With a learned potential (on structures that it relaxed and DFT didn't), we obtain for ScTi4N5 in Immm, No. 71 (ion: Ti, by: vacancy, directions: 1) a MLIP migration energy for vacancy-mediated Ti diffusion along the most favorable pathway of 3.95 eV.